Computed values

r²SCAN gives ScZn2Ga3 (No. 65) a Sc 3d electron count per atom (filled states) of 2.2, a Sc 3d-band center vs. EF (occupied states) of -2.06 eV, a Zn 3d electron count per atom (filled states) of 9.9, a Zn 3d-band center vs. EF (occupied states) of -7.84 eV, a Ga 4s electron count per atom (filled states) of 1.3 and a Ga 4s-band center vs. EF (occupied states) of -6.47 eV. r²SCAN predicts that Mn2Co3Ge (No. 164) has a Ge 4p electron count per atom (filled states) of 3.3 and a Ge 4p-band center vs. EF (occupied states) of -4.52 eV. r²SCAN gives Mg3ZnAl3Ge2 (No. 189) a Zn 3d electron count per atom (filled states) of 9.9, a Zn 3d-band center vs. EF (occupied states) of -8.20 eV, an Al 3p electron count per atom (filled states) of 2.6, an Al 3p-band center vs. EF (occupied states) of -4.31 eV, a Ge 4s electron count per atom (filled states) of 1.5 and a Ge 4s-band center vs. EF (occupied states) of -9.02 eV. r²SCAN predicts that Y8C3OSe3 (No. 166) has a Se 4p electron count per atom (filled states) of 4.6 and a Se 4p-band center vs. EF (occupied states) of -4.41 eV. r²SCAN predicts that CaLaRh2Al (No. 44) has an Al 3p electron count per atom (filled states) of 2.1 and an Al 3p-band center vs. EF (occupied states) of -2.73 eV. r2SCAN+rVV10 gives In4Sn4Bi3 (P-1) a Sn 5p electron count per atom (filled states) of 2.4, a Sn 5p-band center vs. EF (occupied states) of -3.05 eV, a Bi 6s electron count per atom (filled states) of 1.8, a Bi 6s-band center vs. EF (occupied states) of -10.88 eV, a Bi 6p electron count per atom (filled states) of 3.1 and a Bi 6p-band center vs. EF (occupied states) of -2.91 eV. r²SCAN gives ScTiCoRu (No. 216) a Sc 3d electron count per atom (filled states) of 2.0, a Sc 3d-band center vs. EF (occupied states) of -2.35 eV, a Ti 3d electron count per atom (filled states) of 2.8, a Ti 3d-band center vs. EF (occupied states) of -2.19 eV, a Co 3d electron count per atom (filled states) of 7.9 and a Co 3d-band center vs. EF (occupied states) of -2.02 eV. r²SCAN predicts that Sm2Mn12P7 (P-6) has a Sm 5d electron count per atom (filled states) of 2.6, a Sm 5d-band center vs. EF (occupied states) of -3.22 eV, a Mn 3d electron count per atom (filled states) of 5.8, a Mn 3d-band center vs. EF (occupied states) of -2.82 eV, a P 3p electron count per atom (filled states) of 4.0 and a P 3p-band center vs. EF (occupied states) of -4.71 eV. r²SCAN gives VPd5Au4 (No. 123) a V 3d electron count per atom (filled states) of 3.7, a V 3d-band center vs. EF (occupied states) of -1.77 eV, a Pd 4d electron count per atom (filled states) of 9.4, a Pd 4d-band center vs. EF (occupied states) of -2.50 eV, an Au 5d electron count per atom (filled states) of 9.7 and an Au 5d-band center vs. EF (occupied states) of -4.12 eV. r2SCAN+U gives MgFe4(PO4)4 (No. 2) a Fe 3d electron count per atom (filled states) of 5.9, a Fe 3d-band center vs. VBM (occupied states) of -5.08 eV, a P 3p electron count per atom (filled states) of 1.0, a P 3p-band center vs. VBM (occupied states) of -6.66 eV, an O 2p electron count per atom (filled states) of 5.1 and an O 2p-band center vs. VBM (occupied states) of -4.48 eV. r2SCAN+rVV10 predicts that La3Y4Te8 (No. 12) has a Te 5p electron count per atom (filled states) of 4.5 and a Te 5p-band center vs. EF (occupied states) of -3.97 eV. r2SCAN+rVV10 gives K4MgCl6 (No. 167) a K 3p electron count per atom (filled states) of 6.0, a K 3p-band center vs. VBM (occupied states) of -11.07 eV, a Cl 3p electron count per atom (filled states) of 5.8 and a Cl 3p-band center vs. VBM (occupied states) of -0.88 eV. r2SCAN+U predicts that K2LiMn(CO3)(PO4) (P21/m) has a K 3p electron count per atom (filled states) of 6.0, a K 3p-band center vs. VBM (occupied states) of -12.38 eV, a Mn 3d electron count per atom (filled states) of 5.2, a Mn 3d-band center vs. VBM (occupied states) of -2.09 eV, a C 2p electron count per atom (filled states) of 1.4 and a C 2p-band center vs. VBM (occupied states) of -6.94 eV. r2SCAN+U predicts that Rb2MnCl2F4 (No. 139) has a F 2p electron count per atom (filled states) of 5.6 and a F 2p-band center vs. VBM (occupied states) of -2.64 eV. r2SCAN+rVV10 predicts that CsTlNbBr6 (No. 15) has a Cs 5p electron count per atom (filled states) of 6.0, a Cs 5p-band center vs. VBM (occupied states) of -8.56 eV, a Tl 6s electron count per atom (filled states) of 1.9, a Tl 6s-band center vs. VBM (occupied states) of -4.90 eV, a Tl 6p electron count per atom (filled states) of 0.8 and a Nb 4d electron count per atom (filled states) of 3.6. r2SCAN+rVV10 gives MgS2O6F2 (No. 147) a S 3p electron count per atom (filled states) of 1.2, a S 3p-band center vs. VBM (occupied states) of -5.92 eV, an O 2p electron count per atom (filled states) of 4.9, an O 2p-band center vs. VBM (occupied states) of -2.55 eV, a F 2p electron count per atom (filled states) of 5.4 and a F 2p-band center vs. VBM (occupied states) of -4.50 eV.